First-principles data

a-Si3N4 surface (4.3 NH2 nm⁻², 4.3 NH nm⁻²), band of the symmetric N-H stretch of NH2 bonded to Si (2 modes per cell) at the reacting site before the step N-H* + Hf(NMe2)4 → N-Hf(NMe2)3* + HNMe2, supercell cross-section 1.2 nm² by PBEsol (remark: not checked against measurements; one small patch, and a learned potential made the glass) -> I_IR per cell (E ⊥ surface) 3.3 km/mol
amorphous oxide with a metal composition of In:Ga:Zn = 5:1:3, H atom (neighbours In at 1.81 Å (which has 4 O), In at 1.90 Å (5 O); nearest O at 2.51 and 2.59 Å) at interstitial H (charge -1; as H on metal; nearest metals In at 1.8 Å, In at 1.9 Å, Zn at 2.7 Å, Zn at 3.4 Å and In at 3.4 Å) by HSE06 on r2SCAN geometries (remark: such values missed their lab check, which had only other elements; a learned potential made the glass; usually not the lowest form at this charge; includes a lasting rearrangement of the glass) -> nuclear quadrupole coupling constant C_Q of ²H 0.073 MHz, EFG asymmetry parameter η 0.13
gaseous CCl2I, name: dichloroiodomethyl radical by binary-encounter-Bethe (BEB) theory on G0W0 levels//ωB97X-D3(BJ) (remark: this method missed its lab check) -> maximum total electron-impact ionization cross section 14.0 Å²
rutile titanium dioxide, substitutional Cu impurity at the Ti site, overall spin moment 5 μB when the defect charge is +2, 4 μB when it is +1, metastable arrangement when it is +1 by DD-r2SCAN + one-dimensional multiphonon theory with HSE06 coupling (remark: the same atoms are lower as another defect; depends on the cell's size; the host also self-traps holes; from an extrapolated curve; such values missed their lab check badly, and real capture can be far faster) -> σ_p (direct multiphonon, 300 K, q = +1) 1.3e-15 cm²
additional F atom in a-W64B20N16, in one cell, at the highest saddle of the easiest endless path, with nearby atoms B 1.95, W 2.01, W 2.10 Å away by r2SCAN (remark: a learned potential made the glass) -> F Bader charge -0.80 e, approximate partial volume of F 9.8 Å³, maximum atomic displacement in the host (occurring for W) 0.68 Å
rupture of the Ga–N bond of Ga(OH)2(H2O)-NHGa(OH)2(H2O) (a molecular model of GaN) in water on attack by HO2⁻ (whose O–O linkage stays intact), with 3 extra explicit water molecules and 1 M etchant, route where the new group first attaches to the metal by LC-ωPBE-D3(BJ)/SMD//B3LYP-D4 (remark: this method missed its lab check; includes the metal's uptake of water; the metal may hold too few waters; forms with a further bridge, which can be much lower, were left out) -> Gibbs energy with respect to the infinitely separated reactants of the intermediate with the bond intact and a new group other than water coordinated to the metal at 25 °C -48.1 kJ/mol
pristine molybdenum (110) substrate, C atom (bonded to H, 2 C and Mo; one of 4 alike) of intact adsorbed Mo(C6H6)2, θ = 0.89 nm⁻² by r2SCAN on r2SCAN+rVV10 geometries (remark: partly dissociated, with a bond stretched by over 18%) -> ground-state Bader charge of C -0.24 e, final-state Bader charge of C, including the core-hole charge -1.19 e, adsorbate's uptake of Bader electrons in response to core ionisation (overstates the charge transfer) 0.85, max–min spread in initial-state C 1s chemical shifts among like atoms 0.45 eV
amorphous oxide with a metal composition of In:Ga:Zn = 3:1:2, Zn atom (with a share of the trapped electrons; neighbours O at 1.99, 2.01 and 2.08 Å; nearest metal In at 2.69 Å; 1.78 Å from the defect) at an O vacancy holding one H (charge -1; as H on metal; the missing O was bonded to 1 In and 2 Zn; nearest metals Zn at 1.8 Å, In at 1.9 Å, Zn at 1.9 Å, In at 3.1 Å and Ga at 3.5 Å) by HSE06 on r2SCAN geometries (remark: such values missed their lab check; a learned potential made the glass; it may ionize in a larger cell; metals trap two of the electrons, and in HSE06 such forms are almost never as stable as charge +1) -> ⁶⁷Zn NMR quadrupolar coupling parameter C_Q -12.9 MHz, EFG asymmetry parameter η 0.76
exchange reaction RuH2Cl2(g) + SiH4(g) → RuH3Cl(g) + SiH3Cl(g) by ωB97X-D3(BJ) -> R_Ru–Cl (reacting bond in reactant 1) 2.19 Å, MBO(Ru–Cl) for the reacting bond in the first reactant 1.07, Hirshfeld stockholder charge of the first reactant's ruthenium atom 0.44 e, Si–H interatomic distance for the bond undergoing reaction in the second reactant 1.48 Å, Si–H Mayer bond order in the second reactant (reacting bond) 0.96, Hirshfeld atomic charge q(Si) in the second reactant 0.29 e
IGZO (InGaZnO4) [P2/m, monoclinic], substitutional Mg impurity at the Zn site neighboring a substitutional N impurity at the O site, with an ordered cation distribution, O site with local environment 2 Ga + 2 Zn, mean neighbour distance 2.03 Å, net spin moment 1 μB when the charge is +2 and 0 μB when it is +1, in a metastable geometry when it is +2 by r2SCAN (remark: one charge is never the lowest (negative U); the pair isn't bound at some charges; from an extrapolated curve; such barriers missed their lab check, and real ones can be far lower) -> electron capture barrier E_b (classical, CCD, initial charge state q = +2) 0.02 eV, nonradiative electron capture barrier in the Marcus approximation, charge state +2 before capture 0.05 eV, ΔE_b for hole capture, q = +1 (classical, from potential energy curves along the configuration coordinate) 0.30 eV, nonradiative hole capture barrier in the Marcus approximation, charge state +1 before capture 0.30 eV
Hf0.25Zr0.75O2:Mg (Pca2₁, 6.25% cation-site substitution, 3.12% of O sites vacant for charge balance), zero stress, one Zr23Hf7Mg2O62 SQS supercell, coherent switching, oxygen moving across the cation planes, Pbcm pathway by r2SCAN+rVV10 -> mean anion–cation relative displacement 0.755 Å, average dynamical charge per anion along the switching path -1.99 e
H loss from adsorbed CH2 to give CH* and H* on the Al/Rh termination of RhAl(110) after preadsorption of 5.9 Al(CH3)/nm², cell cross-section 1.01 nm^2 by RPBE//rev-vdW-DF2 (remark: an adsorbed state may be short-lived; the surface itself rearranges; only an estimate, as no saddle converged) -> reverse barrier referenced to the products adsorbed separately 0.90 eV
clean monoclinic HfO2(001) slab, surface Hf atom (bonded to 5 O, and to 3 F of the adsorbate; 1.1 Å below the adsorbate-free surface's top heavy atom) beside intact adsorbed WF6, θ = 0.95 nm⁻² by HSE06 ΔSCF on r2SCAN+rVV10 geometries (remark: its lab check passed, but had no case like this; the surface is metastable, as it has a lower form; its calibration, in a metal, may not carry over; at best metastable, as a reacted form is lower; a bond of the surface opens; less sure for a transition metal in a compound) -> BE(Hf 4f7/2) relative to E_vac of the surface prior to adsorption (single-line experimental calibration) 22.73 eV
homogeneous gas-phase silylation step PtCl2(CO)2 + Si2Cl6 → Pt(SiCl3)Cl(CO)2 + SiCl4 by PW6B95-D3(BJ)//ωB97X-D3(BJ) (remark: not checked against measurements) -> enthalpy of activation at 298 K (singlet pathway, from separated reactants) 169.5 kJ/mol
Ru/Os(0001) (single adatom, B step, triangular microfacet) by r2SCAN+rVV10 (remark: functionals disagree on its spin) -> minimum Os distance at the step's foot 2.51 Å, AIM atomic charge at the step's foot 0.09 e, Hirshfeld local magnetic moment magnitude at the bottom of the step 1.71 μB
pristine (111) facet of Au, ordered monolayer of the phosphonic acid C4H11O3P (R-PO(OH)2 → RPO3* + H2, R = butyl), 3.43 molecules/nm², 1 per cell by rev-vdW-DF2 (remark: this kind of calculation missed its lab check; such changes were mostly too negative; without the herringbone reconstruction) -> work function difference (coated minus uncoated) 0.23 eV